{"compound": "NaMgSb", "space_group": "P4/nmm", "system": "(001) surface, 7.6 Å film", "method": "r2SCAN+D4", "ionization potential [eV]": 3.27}
{"compound": "NbCoSi (niobium cobalt silicide)", "space_group": "P4/nmm", "method": "MACE-MPA-0 (machine-learned potential)", "formation energy [eV per atom]": -0.69}
{"compound": "In3GaSbAs3", "space_group": "Pm", "method": "PET-MAD-S 1.6 (machine-learned potential)", "remark": "doubtful: the cell and its end members may not have kept one structure", "energy of mixing from In3GaAs4 and In3GaSb4 in the Amm2 structure [meV/atom]": 23.56}
{"compound": "2H-tungsten(IV) telluride", "space_group": "P6_3/mmc", "system": "free-standing 2D crystal, 1 layer", "method": "rev-vdW-DF2", "calculated smallest direct gap [eV]": 1.122}
{"compound": "intermetallic LaIrZn", "space_group": "P-6m2", "method": "HSE06", "calculated band gap [eV]": 0.00}
{"compound": "(10-10) intermetallic Zr3Pt2AuAl3 surface", "space_group": "P-62m", "system": "5.9 Å film", "method": "r2SCAN+SOC", "density of states within about 0.2 eV of the Fermi level [states/eV per atom]": 0.637}
{"compound": "K2NaNbSe4 (potassium sodium niobium selenide)", "system": "thin (100)-oriented layer, about 12 Å thick (on the ordered crystal's own axes), with S for the outermost Se", "method": "HSE06", "calculated band gap [eV]": 2.62}
{"compound": "RuWO5 (ruthenium tungsten oxide)", "space_group": "Amm2", "system": "S replacing O (S_O) (next to 2 Ru and 1 W), 1 in 20", "method": "r2SCAN+rVV10", "remark": "doubtful: the cells may differ in a second way, such as a distortion that only some of them made, so their differences needn't come from the stated change", "substitution energy [eV]": 2.77}